| Compound | System | Theory | Remark | Result |
|---|---|---|---|---|
| bare (100) face of TiN | tricarbonyl(trimethylenemethane)ruthenium adsorbed on a full inhibitor layer of bis(dimethylamino)dimethylsilane (bound by SiMe2(NMe2)2 → SiC4H12N* + C2H6N*; 1.1 per nm²), 1.78 nm² cell | transition-state theory on optB88-vdW//r2SCAN+rVV10 | not checked against measurements; its electronic state is in doubt; with estimated vibrations | Arrhenius E_a for molecular desorption at 250 °C 0.83 eV; base-10 logarithm of the rate constant for desorption of the intact molecule in s⁻¹ at 150 °C 7.5; base-10 logarithm of the rate constant for desorption of the intact molecule in s⁻¹ at 250 °C 9.5; base-10 logarithm of the rate constant for desorption of the intact molecule in s⁻¹ at 350 °C 10.7 |
| amorphous Si3N4 with 4.3 NH2 and 4.3 NH per nm² | bis(cyclopentadienyl)ruthenium adsorbed, 1.16 nm² cell | transition-state theory on HSE06-D3(BJ)//r2SCAN+rVV10 | not checked against measurements; one patch of a glass that a learned potential made; the slab has a lower form | Arrhenius E_a for molecular desorption at 250 °C 0.78 eV; base-10 logarithm of the rate constant for desorption of the intact molecule in s⁻¹ at 150 °C 7.3; base-10 logarithm of the rate constant for desorption of the intact molecule in s⁻¹ at 250 °C 9.1; base-10 logarithm of the rate constant for desorption of the intact molecule in s⁻¹ at 350 °C 10.2; base-10 logarithm of the rate constant for desorption of the intact molecule in s⁻¹ at 450 °C 11.1 |
| bare Ru(0001) slab | RuO4 adsorbed on a full inhibitor layer of iodoethane (bound by EtI → C2H4* + I* + ½ H2; 2.5 per nm²), 1.57 nm² cell | transition-state theory on rev-vdW-DF2//r2SCAN+rVV10 | not checked against measurements; its electronic state is in doubt; the inhibitors move aside, over an unknown barrier; with estimated vibrations | Arrhenius E_a for molecular desorption at 250 °C 2.92 eV; base-10 logarithm of the rate constant for desorption of the intact molecule in s⁻¹ at 150 °C -17.1; base-10 logarithm of the rate constant for desorption of the intact molecule in s⁻¹ at 250 °C -10.4; base-10 logarithm of the rate constant for desorption of the intact molecule in s⁻¹ at 350 °C -5.9 |
| bare W(110) slab | tetrakis(dimethylamido)hafnium adsorbed on a full inhibitor layer of butyl(dimethylamino)dimethylsilane (bound by SiMe2(nBu)(NMe2) → SiC8H20N* + ½ H2; 2.0 per nm²), 1.48 nm² cell | transition-state theory on r2SCAN+rVV10 | not checked against measurements; with estimated vibrations | Arrhenius E_a for molecular desorption at 250 °C 0.80 eV; log10 of the attempt frequency for molecular desorption in s⁻¹ at 250 °C 19.1; base-10 logarithm of the rate constant for desorption of the intact molecule in s⁻¹ at 150 °C 9.5; base-10 logarithm of the rate constant for desorption of the intact molecule in s⁻¹ at 250 °C 11.4; base-10 logarithm of the rate constant for desorption of the intact molecule in s⁻¹ at 350 °C 12.6 |
| bare Cu(111) slab | HfCl4 adsorbed on a full inhibitor layer of benzotriazole (bound by benzotriazole → C6H4N3* + ½ H2; 4.7 per nm²), less one molecule per cell,, 1.48 nm² cell | transition-state theory on optB88-vdW//r2SCAN+rVV10 | not checked against measurements; the inhibitors move aside, over an unknown barrier; with estimated vibrations | Arrhenius E_a for molecular desorption at 250 °C 1.25 eV; base-10 logarithm of the rate constant for desorption of the intact molecule in s⁻¹ at 150 °C 1.9; base-10 logarithm of the rate constant for desorption of the intact molecule in s⁻¹ at 250 °C 4.8; base-10 logarithm of the rate constant for desorption of the intact molecule in s⁻¹ at 350 °C 6.7 |
| bare Co(0001) slab | bis(cyclopentadienyl)cobalt adsorbed, 0.84 nm² cell | transition-state theory on r2SCAN+rVV10 | crowded by its periodic images; the adsorbed molecule has a nearly broken bond | Arrhenius E_a for molecular desorption at 250 °C 1.91 eV; log10 of the attempt frequency for molecular desorption in s⁻¹ at 250 °C 18.2; base-10 logarithm of the rate constant for desorption of the intact molecule in s⁻¹ at 150 °C -4.5; base-10 logarithm of the rate constant for desorption of the intact molecule in s⁻¹ at 250 °C -0.1; base-10 logarithm of the rate constant for desorption of the intact molecule in s⁻¹ at 350 °C 2.8; base-10 logarithm of the rate constant for desorption of the intact molecule in s⁻¹ at 450 °C 4.9 |
| amorphous SiO2 with 4.1 OH per nm² | dicarbonyl(methylcyclopentadienyl)(nitrosyl)molybdenum adsorbed, 1.45 nm² cell | transition-state theory on rev-vdW-DF2//r2SCAN+rVV10 | not checked against measurements; one patch of a glass that a learned potential made; the slab has a lower form | Arrhenius E_a for molecular desorption at 250 °C 0.94 eV; base-10 logarithm of the rate constant for desorption of the intact molecule in s⁻¹ at 150 °C 8.1; base-10 logarithm of the rate constant for desorption of the intact molecule in s⁻¹ at 250 °C 10.2; base-10 logarithm of the rate constant for desorption of the intact molecule in s⁻¹ at 350 °C 11.7; base-10 logarithm of the rate constant for desorption of the intact molecule in s⁻¹ at 450 °C 12.7 |
| bare Mo(110) | bis(acetylacetonato)dioxomolybdenum adsorbed on a full inhibitor layer of bis(dimethylamino)dimethylsilane (bound by SiMe2(NMe2)2 → SiC6H17N2* + ½ H2; 2.0 per nm²), 1.54 nm² cell | transition-state theory on r2SCAN+rVV10 | not checked against measurements; it binds more strongly between the inhibitors; the adsorbed precursor is ionized, so this holds only at about one per cell; with estimated vibrations | Arrhenius E_a for molecular desorption at 250 °C 1.11 eV; log10 of the attempt frequency for molecular desorption in s⁻¹ at 250 °C 18.6; base-10 logarithm of the rate constant for desorption of the intact molecule in s⁻¹ at 150 °C 5.3; base-10 logarithm of the rate constant for desorption of the intact molecule in s⁻¹ at 250 °C 7.9; base-10 logarithm of the rate constant for desorption of the intact molecule in s⁻¹ at 350 °C 9.6 |
| bare Pt(111) slab | MoCl5 adsorbed on a full inhibitor layer of aniline (bound by aniline → aniline*; 1.8 per nm²), less one molecule per cell,, 1.67 nm² cell | transition-state theory on optB88-vdW//r2SCAN+rVV10 | not checked against measurements; with estimated vibrations | Arrhenius E_a for molecular desorption at 400 °C 2.95 eV; base-10 logarithm of the rate constant for desorption of the intact molecule in s⁻¹ at 250 °C -10.3; base-10 logarithm of the rate constant for desorption of the intact molecule in s⁻¹ at 400 °C -3.9; base-10 logarithm of the rate constant for desorption of the intact molecule in s⁻¹ at 550 °C 0.1 |
| clean C54-TiSi2(001) | MoCl5 adsorbed on a full inhibitor layer of pyridine (bound by pyridine → C5H4N* + H*; 3.8 per nm²), 1.57 nm² cell | transition-state theory on optB88-vdW//r2SCAN+rVV10 | not checked against measurements; the slab has a lower form; with estimated vibrations | Arrhenius E_a for molecular desorption at 400 °C 2.49 eV; base-10 logarithm of the rate constant for desorption of the intact molecule in s⁻¹ at 250 °C -4.6; base-10 logarithm of the rate constant for desorption of the intact molecule in s⁻¹ at 400 °C 0.8; base-10 logarithm of the rate constant for desorption of the intact molecule in s⁻¹ at 550 °C 4.1 |
| non-crystalline Ta2O5 with 4.7 surface OH groups per square nanometer | tricarbonyl(cycloheptatriene)molybdenum adsorbed, 1.27 nm² cell | transition-state theory on rev-vdW-DF2//r2SCAN+rVV10 | not checked against measurements; one patch of a glass that a learned potential made; the slab has a lower form | Arrhenius E_a for molecular desorption at 250 °C 1.11 eV; base-10 logarithm of the rate constant for desorption of the intact molecule in s⁻¹ at 150 °C 5.5; base-10 logarithm of the rate constant for desorption of the intact molecule in s⁻¹ at 250 °C 8.1; base-10 logarithm of the rate constant for desorption of the intact molecule in s⁻¹ at 350 °C 9.8; base-10 logarithm of the rate constant for desorption of the intact molecule in s⁻¹ at 450 °C 11.0 |
| non-crystalline HfO2 with 6.7 surface OH groups per square nanometer | tetrakis(dimethylamido)hafnium adsorbed on a full inhibitor layer of 3-hexyne (bound by hexyne + H* → C6H11*; 2.5 per nm²), 1.19 nm² cell | transition-state theory on r2SCAN+rVV10 | not checked against measurements; one patch of a glass that a learned potential made; with estimated vibrations | Arrhenius E_a for molecular desorption at 250 °C 0.66 eV; log10 of the attempt frequency for molecular desorption in s⁻¹ at 250 °C 19.1; base-10 logarithm of the rate constant for desorption of the intact molecule in s⁻¹ at 150 °C 11.2; base-10 logarithm of the rate constant for desorption of the intact molecule in s⁻¹ at 250 °C 12.8 |
| Si(100)-(2×1), with one H on each dimer atom | HfCl4 adsorbed on a full inhibitor layer of butylphosphonic acid (bound by BuPO3H2 + H* → PC4H10O3* + H2; 5.1 per nm²), less one molecule per cell,, 1.18 nm² cell | transition-state theory on rev-vdW-DF2//r2SCAN+rVV10 | not checked against measurements; with estimated vibrations | Arrhenius E_a for molecular desorption at 250 °C 0.71 eV; base-10 logarithm of the rate constant for desorption of the intact molecule in s⁻¹ at 150 °C 8.9; base-10 logarithm of the rate constant for desorption of the intact molecule in s⁻¹ at 250 °C 10.5; base-10 logarithm of the rate constant for desorption of the intact molecule in s⁻¹ at 350 °C 11.6 |
| amorphous Si2N2O with 1.7 NH2, 3.4 OH and 3.4 NH per nm² | Si3H8 adsorbed, 1.18 nm² cell | transition-state theory on ωB97M-V//r2SCAN+rVV10 | not checked against measurements; one patch of a glass that a learned potential made; the slab has a lower form | Arrhenius E_a for molecular desorption at 250 °C 0.57 eV; base-10 logarithm of the rate constant for desorption of the intact molecule in s⁻¹ at 150 °C 10.4; base-10 logarithm of the rate constant for desorption of the intact molecule in s⁻¹ at 250 °C 11.7; base-10 logarithm of the rate constant for desorption of the intact molecule in s⁻¹ at 350 °C 12.6 |
| amorphous Al2O3 bearing 7.2 fluorine atoms per square nanometer | HfCl4 adsorbed, 1.11 nm² cell | transition-state theory on HSE06-D3(BJ)//r2SCAN+rVV10 | not checked against measurements; includes a rearrangement of the surface; one patch of a glass that a learned potential made; the slab has a lower form | Arrhenius E_a for molecular desorption at 250 °C 1.57 eV; base-10 logarithm of the rate constant for desorption of the intact molecule in s⁻¹ at 150 °C -0.8; base-10 logarithm of the rate constant for desorption of the intact molecule in s⁻¹ at 250 °C 2.8; base-10 logarithm of the rate constant for desorption of the intact molecule in s⁻¹ at 350 °C 5.2; base-10 logarithm of the rate constant for desorption of the intact molecule in s⁻¹ at 450 °C 6.9 |
| amorphous WO3 with 4.1 OH per nm² (a model of tungsten's native oxide), carrying the product of Mo(CO)6 → Mo(CO)5* + CO | H2 adsorbed, 1.46 nm² cell | transition-state theory on HSE06-D3(BJ)//r2SCAN+rVV10 | not checked against measurements; one patch of a glass that a learned potential made; the precursor's own reaction is doubtful | Arrhenius E_a for molecular desorption at 250 °C 0.04 eV; base-10 logarithm of the rate constant for desorption of the intact molecule in s⁻¹ at 150 °C 12.3; base-10 logarithm of the rate constant for desorption of the intact molecule in s⁻¹ at 250 °C 12.4; base-10 logarithm of the rate constant for desorption of the intact molecule in s⁻¹ at 350 °C 12.5; base-10 logarithm of the rate constant for desorption of the intact molecule in s⁻¹ at 450 °C 12.5 |